First-principles data

gas-phase dissociation GeH2(thf)⁺ → GeH(thf)⁺ + H, thf: tetrahydrofuran
functional: ωB97M-V//ωB97X-D3(BJ)
remark: not checked against measurements
dissociation energy D_0: 1.69 eV

glassy SiO2, reaction Si-O + NH3 → Si-NH2 + H-O of one molecule with one Si-O bond, one bond chosen as representative, 1.63 Å long, coordination 4 O at the attacked Si and 2 Si at the leaving O, angle at that O 125°
functional: r²SCAN+rVV10
remark: a learned potential made the glass; rough, as the saddle's unstable mode wasn't resolved
ZPE correction to the TS energy (relative to the gas-phase molecule and the empty glass): 0.06 eV

the reaction Ni(Me-amd)2* → Ni(Me-amd)* + Me-amd* on Ni/Si-terminated NiSi(111), Me-amd: N,N'-dimethylacetamidinate
functional: r²SCAN+rVV10//rev-vdW-DF2
remark: the same calculation in rev-vdW-DF2 missed its lab check
transition-state energy relative to the adsorbed reactant: 0.25 eV
transition-state energy relative to the gas-phase reactant: -5.09 eV

reaction Al(N(CH3)2)(CH3)* → Al(N(CH3)2)* + CH3* on Mo(321)
functional: RPBE//rev-vdW-DF2
remark: this method puts whole depositions too far uphill
energy change of the surface reaction, each species adsorbed on its own: -0.72 eV

4H-SiC [P63mc], Ir on Si's site, on the hexagonal site of Si, net spin 2 μB at charge -1 and 3 μB at charge -2
functional: HISS + one-dimensional multiphonon theory with HSE06 coupling
remark: such values missed their lab check badly, and real capture can be far faster
direct non-radiative multiphonon capture cross-section for electrons at 300 K, defect initially in charge state -1: 2.5e-17 cm²

an extra Al atom in amorphous W4N, relaxed from the largest voids, mean over sites
functional: r2SCAN meta-GGA
remark: a learned potential made the glass
net Bader charge on Al in the relaxed resting position: 2.00 e
Bader volume of Al at its equilibrium site: 5.1 Å³
on-site magnetic moment of aluminum in its relaxed configuration: 0.0 μ_B
d_min(Al–X) at rest, X = any neighbouring atom: 1.99 Å

reactant complex of the gas-phase ligand exchange Cu(Me-amd) + SiH3N(CH3)2 → Cu(N(CH3)2) + SiH3N(C(CH3)(NCH3))(CH3), singlet; Me-amd: N,N'-dimethylacetamidinate
functional: PBE0-D3(BJ)//ωB97X-D3(BJ)
remark: not checked against measurements
ΔH_298 with respect to the isolated reactants: -118.6 kJ mol⁻¹

amorphous SiN:H containing 20 at.% hydrogen (modeled as Si44N62H26), reaction Si-H + HBr → Si-Br + H2 of one molecule with one Si-H bond, at one 1.48 Å bond picked as typical, with the attacked Si bonded to 2 H and 2 N, and the leaving H to 1 Si, in the product
functional: r²SCAN+rVV10
remark: the glass is a bond-switching model
distance between the attacked Si and the Br of the molecule: 2.22 Å

W [Im-3m], Be on W's site at the top of the slip by 1/2[11-1] on (112)
functional: r2SCAN meta-GGA
Bader charge of Be at the site nearest the fault plane: 1.19 e
nearest-neighbour distance of Be at the site closest to the fault plane: 2.53 Å
Bader charge on Be in the bulk-like region far from the fault: 1.03 e
nearest-neighbor distance of Be far from the fault: 2.734 Å
relaxation volume at a bulk-like site far from the fault plane: -4.5 Å³

low-density a-InGaZnO4 (ρ = 4.75 g/cm³), O atom (neighbours Zn at 1.92 Å (which has 4 O), In at 2.04 Å (4 O), In at 2.11 Å (5 O); 3.0 Å from the defect) at an O vacancy (charge 0; the missing O was bonded to 2 In and 1 Ga; nearest metals Ga at 1.6 Å, In at 1.8 Å, In at 2.4 Å, Ga at 3.4 Å and In at 3.6 Å)
functional: LAK on r²SCAN geometries
remark: such values missed their lab check; a learned potential made the glass
¹⁷O quadrupolar coupling constant C_Q: 4.69 MHz
asymmetry parameter η of the electric field gradient tensor: 0.52

TS3 for Si–O bond cleavage in Si(OH)2F-OSiH3 (SiO2 cluster model) by aqueous H2PO4⁻, 3 further explicit waters, etchant at 1 mol/L, associative path; at this point: Si-O breaks
functional: B3LYP-D4/C-PCM
Si–O_LG distance (LG: leaving group): 2.281 Å
modulus of the imaginary frequency ωi: 135 1/cm

corundum (alumina), silicon dopant on an aluminum site (Si_Al), charge 0, spin 1/2, about C3 symmetry, nucleus: O with 4 Al at 1.86 to 1.98 Å, 4.15 Å from the atom with the most spin, mean of 3 alike
functional: r²SCAN on HSE06 geometries
remark: this charge is never the stable one; in a test radical the isotropic part was over 25% off the all-electron value
¹⁷O isotropic hyperfine coupling constant: -7.53 MHz
¹⁷O anisotropic hfi parameter (A∥ − a)/2: -0.48 MHz

wurtzite AlN [P63mc], B on Al's site, neutral, 1e20 defects/cm³
functional: HSE06 (partly with r²SCAN force constants) + T-matrix and Boltzmann transport
remark: the same calculation in r2SCAN missed its lab check
κL (⊥ c, 300 K): 265 W m-1 K-1
c-axis lattice thermal conductivity κL at 300 K: 243 W m-1 K-1

Si vacancy defect on the CsCl-type RuSi(110) surface terminated by both Ru and Si atoms, bulk-terminated surface
functional: r2SCAN meta-GGA
remark: not checked against measurements
hTST prefactor for jumps in the [001] direction: 2.4 THz
abs(ν‡), imaginary mode at the transition state, along [001]: 0.6 THz

hydroxylated (-111) face of monoclinic-phase ZrO2 bearing 4.5 bridging OH groups per square nanometer, surface Zr atom (bonded to 6 O; 1.4 Å below the adsorbate-free surface's top heavy atom) beside reacted SiMe3Cl (split into C3H9Si (on O) and Cl (on Zr)), coverage 0.75 × 10¹⁴ cm⁻²
functional: r²SCAN on r²SCAN+rVV10 geometries
remark: other products may be lower
initial-state Bader charge of Zr (no core hole): 2.65 e
q_Bader(Zr) with the core hole (hole charge included): 2.68 e

aqueous Si(CH3)3-NHSiH3 + HF2⁻ reaction (Si–N cleavage, SiCN cluster model), associative pathway, 3 additional explicit waters, etchant concentration 1 mol/L
functional: r²SCAN-D4/SMD//B3LYP-D4
remark: this method missed its lab check
relative Gibbs energy of the pre-reactive complex (25 °C, separated reactants as zero): 21.7 kJ mol⁻¹
Gibbs free energy change at 25 °C from the separated reactants to transition state 1 (Si-F bond-forming step): 76.4 kJ mol⁻¹
relative Gibbs energy of the intermediate adduct (25 °C, separated reactants taken as zero): 47.7 kJ mol⁻¹
product-complex free energy at 25 °C, referenced to the free reactants: -8.7 kJ mol⁻¹

appearance of H⁺ from gaseous PHF under electron impact (co-products: PF + 2 e⁻)
functional: CCSD(T)//ωB97X-D3(BJ)
remark: not checked against measurements
thermochemical threshold Eth(0 K): 16.66 eV

neutral Li atom interacting with a neutral I atom in vacuum, lowest state found, head-on (180° c.m. scattering), c.m. energies
functional: scalar-relativistic CCSD(T)
remark: not checked against measurements
classical turning point at 1 eV: 1.632 Å
classical turning point at 3 eV: 1.542 Å
classical turning point at 10 eV: 1.344 Å
classical turning point at 30 eV: 1.068 Å
classical turning point at 100 eV: 0.772 Å
classical turning point at 300 eV: 0.548 Å

the reaction Ru(dmbd)(CO)3* → Ru(CO)3* + dmbd* on Ru(0001), dmbd: 2,3-dimethylbutadiene
functional: harmonic transition-state theory on rev-vdW-DF2
remark: this method missed its lab check on barriers; a ligand is bound by another atom than usual; the path may rise further; only an estimate, as no saddle converged
log10 k_fwd (s⁻¹) at 200 °C: 0.3
log10 k_fwd (s⁻¹) at 300 °C: 2.7
log10 k_fwd (s⁻¹) at 400 °C: 4.3

diamond-cubic Ge [Fd-3m], N on Ge's site next to interstitial F, at the measured lattice, charge 0, atom: N with 3 Ge at 1.94 to 1.96 Å and 1 F at 2.45 Å, part of the defect
functional: r²SCAN ΔSCF
remark: such values missed their lab check; one k-point can split like atoms by about 0.3 eV
N 1s XPS chemical shift vs. N on the Ge site (q = -1): 0.20 eV
initial-state contribution to the N 1s core-level shift relative to substitutional N on the Ge site in charge state -1: 0.17 eV
final-state component of the N 1s CLS (vs. N_Ge with q = -1): 0.03 eV

gaseous SbMe2(NHMe), name: dimethyl(methylamido)antimony
functional: ωB97M-V//ωB97X-D3(BJ)
ΔE for cation relaxation from the neutral equilibrium structure: -0.79 eV

the gas-phase dissociative electron attachment e⁻ + Si(tBu)F2 → Si(tBu)F + F⁻
functional: ωB97M-V//ωB97X-D3(BJ)
remark: not checked against measurements
thermochemical threshold Eth(0 K): 1.75 eV

amorphous Si3N4 with 4.3 NH2 and 4.3 NH per nm², reaction N-H* + Hf(NMe2)4 → N-Hf(NMe2)3* + HNMe2 (Hf(NMe2)4 = tetrakis(dimethylamido)hafnium) at a full inhibitor layer of pivalic acid (bound by tBuCOOH + NH2* → C5H9O2* + NH3; 3.4 per nm²), less one molecule per cell,, 1.16 nm² cell, gas at 10 Pa
functional: transition-state theory on ωB97M-V//r²SCAN+rVV10
remark: not checked against measurements; its edge-sharing tetrahedra may be unusually reactive; one patch of a glass that a learned potential made; the slab has a lower form; with estimated vibrations
activation energy of the reaction from the adsorbed state, from the local Arrhenius slope at 250 °C: 2.27 eV
log10 of the rate constant from the adsorbed state in s⁻¹ at 250 °C: -13.3
log10(k_rev/s⁻¹) at 250 °C: 7.1
lg of the reactive collision probability at the surface at 250 °C: -25.4

interstitial H near the interface of Si4O5N2 on Si(001), 0.9 Å into the Si from interface 2, bonded to 1 N at charge +1, bonded to 1 Si at charge -1, Fermi level at the VBM of Si, against H2 molecules
functional: HISS
remark: one site in one model; not checked against measurements
defect formation energy E_f for q = +1: -0.08 eV
defect formation energy E_f for q = 0: 1.44 eV